Calculated properties

compound; symmetry; system; method; remark; result
SiF3I* on Co/Si-terminated CoSi2(110); -; -; detailed balance with unit sticking on rev-vdW-DF2; this method missed its lab check on binding energies; "log10(k_des/s⁻¹) at 200 °C 11.4; log10(k_des/s⁻¹) at 300 °C 12.2; log10(k_des/s⁻¹) at 400 °C 12.7"
β-Si3N4(0001) with 6.0 Cl and 6.0 NH per nm²; -; etch step (*N)2(*NH)SiCl + HCl(g) + H2O(g) → (*N)(*NH)SiCl2 + *NH + H2O(g) (HCl breaking the Si-N back bond (to *N), with H2O as the proton's relay), 1.50 nm² cell; r2SCAN+rVV10; -; ZPVE correction to ΔE_coads of the two molecules in the pre-reaction state 0.12 eV
gaseous NCl3; -; name: nitrogen trichloride; binary-encounter-Bethe (BEB) theory on Hartree-Fock orbitals with an ωB97M-V threshold; this method missed its lab check; maximum total electron-impact ionization cross section 10.6 Å²
bimolecular gas-phase abstraction step F + Ta(CH3O)5 → Ta(CH3O)4(HCHO) + HF; -; -; ωB97X-D3(BJ); -; "net atomic charge of Ta in the first product by Hirshfeld partitioning 0.88 e; d(F–H) of the new bond in the second product 0.93 Å; Mayer bond index for the F-H bond formed in the second product 0.97; Hirshfeld charge at the F center of the second product -0.22 e"
N adatom on clean rutile GeO2(110); -; surface coverage 0.93 /nm²; r2SCAN+rVV10; -; "shortest bond from adsorbate N to surface Ge 2.01 Å; shortest bond from adsorbate N to surface O 1.43 Å"
4H-SiC; -; defect pair of a Mg dopant on a Si site and a vanadium dopant on a Si site, 4H polytype, charge -1, Cs symmetry, local vibrational mode: the 2nd highest of 5, mostly of atoms other than the defect's Mg, in a phonon gap; r2SCAN; the structure may be metastable in r2SCAN; "squared amplitude of the normalized mass-weighted eigenvector on a C atom close to the defect 0.27; fractional contribution to the mode kinetic energy from a C neighbour 2.07 Å away from the Mg of the defect 0.26; squared amplitude of the normalized mass-weighted eigenvector on a V atom close to the defect 0.03; kinetic energy distribution (KED) fraction for the Mg atom in the defect 0.03"
o-HfO2; Pca21, orthorhombic; defect pair of a Ti dopant on a Hf site and interstitial O, q = 0, 3-coordinate O site, point group C1; RPBE at r2SCAN's lattice; the structure may be metastable in r2SCAN; bond length r(O–O) in the defect center 1.449 Å
bixbyite In2O3; Ia-3, cubic; Y dopant on an In site, In site with C2 symmetry, charge state +2, free-carrier scattering neglected, defect concentration 1 × 10²⁰ cm⁻³; HSE06 (partly with r2SCAN force constants) + T-matrix and Boltzmann transport; "the same calculation in r2SCAN missed its lab check on dopants that give free carriers; the defect's scattering is probably a little low"; "mean phonon-defect scattering rate τ⁻¹ at a frequency of 0.5 THz 0.060 ns⁻¹; mean phonon-defect scattering rate τ⁻¹ at a frequency of 1 THz 0.91 ns⁻¹; mean phonon-defect scattering rate τ⁻¹ at a frequency of 1.5 THz 4.5 ns⁻¹; mean phonon-defect scattering rate τ⁻¹ at a frequency of 2 THz 15 ns⁻¹; mean phonon-defect scattering rate τ⁻¹ at a frequency of 3 THz 71 ns⁻¹; mean phonon-defect scattering rate τ⁻¹ at a frequency of 4 THz 73 ns⁻¹"